First-principles data

We ran r2SCAN+rVV10 on C12H12Na2O14Rb2 (space group P-1) and found that its single-crystal elastic constant C24 is 12.5 GPa, its single-crystal elastic constant C25 is 9.1 GPa, its single-crystal elastic constant C26 is 8.9 GPa, its single-crystal elastic constant C34 is 12.1 GPa, its single-crystal elastic constant C35 is 5.6 GPa and its single-crystal elastic constant C36 is 9.2 GPa. We ran r2SCAN on IrPdZnIn (space group Pmmm) and found that its single-crystal elastic constant C11 is 205 GPa, its single-crystal elastic constant C12 is 159 GPa, its single-crystal elastic constant C13 is 171 GPa, its single-crystal elastic constant C22 is 252 GPa, its single-crystal elastic constant C23 is 112 GPa and its single-crystal elastic constant C33 is 266 GPa. We ran r2SCAN+U on MgNi2O4 (space group C2/m) and found that its single-crystal elastic constant C44 is 59.4 GPa, its single-crystal elastic constant C55 is 58.6 GPa, its single-crystal elastic constant C66 is 78.8 GPa, its single-crystal elastic constant C15 is -28.4 GPa, its single-crystal elastic constant C25 is 31.8 GPa and its single-crystal elastic constant C35 is -1.6 GPa. We ran r2SCAN on SrSi7P10 (space group P1) and found that its single-crystal elastic constant C24 is -5.7 GPa, its single-crystal elastic constant C25 is 4.8 GPa, its single-crystal elastic constant C26 is 13.5 GPa, its single-crystal elastic constant C34 is 4.0 GPa, its single-crystal elastic constant C35 is 11.6 GPa and its single-crystal elastic constant C36 is -10.4 GPa. We ran r2SCAN on CaLaCu2 (space group P2_1/m) and found that its single-crystal elastic constant C46 is 2.8 GPa. We ran r2SCAN on La3N2S (space group P-3m1) and found that its single-crystal elastic constant C11 is 180 GPa, its single-crystal elastic constant C12 is 74.6 GPa, its single-crystal elastic constant C13 is 74.7 GPa, its single-crystal elastic constant C33 is 185 GPa, its single-crystal elastic constant C44 is 66.4 GPa and its single-crystal elastic constant C14 is 9.4 GPa. When C5H6O4S3 (space group C2/c) is calculated with r2SCAN+rVV10, the single-crystal elastic constant C11 is 32.1 GPa, the single-crystal elastic constant C12 is 10.4 GPa, the single-crystal elastic constant C13 is 10.9 GPa, the single-crystal elastic constant C22 is 29.3 GPa, the single-crystal elastic constant C23 is 11.3 GPa and the single-crystal elastic constant C33 is 31.7 GPa. When Ba2EuCl7 (space group P2_1/c) is calculated with r2SCAN+rVV10, the single-crystal elastic constant C44 is 17.1 GPa, the single-crystal elastic constant C55 is 16.2 GPa, the single-crystal elastic constant C66 is 16.0 GPa, the single-crystal elastic constant C15 is 0.3 GPa, the single-crystal elastic constant C25 is -0.9 GPa and the single-crystal elastic constant C35 is 1.1 GPa. When iron metagermanate (FeGeO3) (space group C2/c) is calculated with r2SCAN+U, the single-crystal elastic constant C11 is 146 GPa, the single-crystal elastic constant C12 is 73.9 GPa, the single-crystal elastic constant C13 is 106 GPa, the single-crystal elastic constant C22 is 138 GPa, the single-crystal elastic constant C23 is 93.6 GPa and the single-crystal elastic constant C33 is 192 GPa. When CuAlCr4Se8 (space group F-43m) is calculated with r2SCAN, the single-crystal elastic constant C11 is 121 GPa, the single-crystal elastic constant C12 is 59.5 GPa and the single-crystal elastic constant C44 is 44.7 GPa. When UOCl2 (space group Pbam) is calculated with r2SCAN+U, the single-crystal elastic constant C44 is 10.5 GPa, the single-crystal elastic constant C55 is 16.9 GPa and the single-crystal elastic constant C66 is 11.9 GPa. When TiMo4Al (space group C2/m) is calculated with r2SCAN, the single-crystal elastic constant C11 is 287 GPa, the single-crystal elastic constant C12 is 139 GPa, the single-crystal elastic constant C13 is 149 GPa, the single-crystal elastic constant C22 is 339 GPa, the single-crystal elastic constant C23 is 120 GPa and the single-crystal elastic constant C33 is 317 GPa. We ran r2SCAN on VRh3Zn2 (space group P4/mmm) and found that its single-crystal elastic constant C11 is 288 GPa, its single-crystal elastic constant C12 is 181 GPa, its single-crystal elastic constant C13 is 168 GPa, its single-crystal elastic constant C33 is 280 GPa, its single-crystal elastic constant C44 is 105 GPa and its single-crystal elastic constant C66 is 119 GPa. When BaSmCuS3 (space group Cmcm) is calculated with r2SCAN, the single-crystal elastic constant C44 is 6.5 GPa, the single-crystal elastic constant C55 is 34.7 GPa and the single-crystal elastic constant C66 is 42.8 GPa. We ran r2SCAN+U on MgMnV4O12 (space group C2) and found that its single-crystal elastic constant C44 is 20.4 GPa, its single-crystal elastic constant C55 is 28.0 GPa, its single-crystal elastic constant C66 is 21.7 GPa, its single-crystal elastic constant C15 is 6.5 GPa, its single-crystal elastic constant C25 is -2.6 GPa and its single-crystal elastic constant C35 is -14.1 GPa. When WTeSe (space group C2/m) is calculated with r2SCAN+rVV10, the single-crystal elastic constant C46 is -24.9 GPa. We ran r2SCAN on Nb2RuPt (space group P4/mmm) and found that its single-crystal elastic constant C11 is 307 GPa, its single-crystal elastic constant C12 is 227 GPa, its single-crystal elastic constant C13 is 191 GPa, its single-crystal elastic constant C33 is 403 GPa, its single-crystal elastic constant C44 is 124 GPa and its single-crystal elastic constant C66 is 128 GPa. We ran r2SCAN on LaCoGeN (space group P4/nmm) and found that its single-crystal elastic constant C11 is 219 GPa, its single-crystal elastic constant C12 is 99.8 GPa, its single-crystal elastic constant C13 is 100 GPa, its single-crystal elastic constant C33 is 270 GPa, its single-crystal elastic constant C44 is 75.2 GPa and its single-crystal elastic constant C66 is 79.3 GPa. We ran r2SCAN on La2AgGa (space group Fm-3m) and found that its single-crystal elastic constant C11 is 70.3 GPa, its single-crystal elastic constant C12 is 45.6 GPa and its single-crystal elastic constant C44 is 24.6 GPa. We ran r2SCAN on disodium disulfate (Na2S2O7) (space group P-1) and found that its single-crystal elastic constant C24 is -8.4 GPa, its single-crystal elastic constant C25 is -0.6 GPa, its single-crystal elastic constant C26 is -3.0 GPa, its single-crystal elastic constant C34 is -6.4 GPa, its single-crystal elastic constant C35 is 3.4 GPa and its single-crystal elastic constant C36 is -5.9 GPa. When delta-Ni5Ga3 is calculated with r2SCAN, the single-crystal elastic constant C11 is 235 GPa, the single-crystal elastic constant C12 is 159 GPa, the single-crystal elastic constant C13 is 169 GPa, the single-crystal elastic constant C22 is 269 GPa, the single-crystal elastic constant C23 is 128 GPa and the single-crystal elastic constant C33 is 276 GPa. We ran r2SCAN on VRh2Zn (space group Pmmm) and found that its single-crystal elastic constant C11 is 264 GPa, its single-crystal elastic constant C12 is 174 GPa, its single-crystal elastic constant C13 is 203 GPa, its single-crystal elastic constant C22 is 302 GPa, its single-crystal elastic constant C23 is 178 GPa and its single-crystal elastic constant C33 is 266 GPa. When C26H32N2O8 (space group P-1) is calculated with r2SCAN+rVV10, the single-crystal elastic constant C45 is -1.1 GPa, the single-crystal elastic constant C46 is 2.6 GPa and the single-crystal elastic constant C56 is -2.2 GPa. We ran r2SCAN on KBaB5O9 (space group P2_1/c) and found that its single-crystal elastic constant C44 is 12.9 GPa, its single-crystal elastic constant C55 is 31.3 GPa, its single-crystal elastic constant C66 is 27.4 GPa, its single-crystal elastic constant C15 is -8.6 GPa, its single-crystal elastic constant C25 is -3.2 GPa and its single-crystal elastic constant C35 is -10.3 GPa.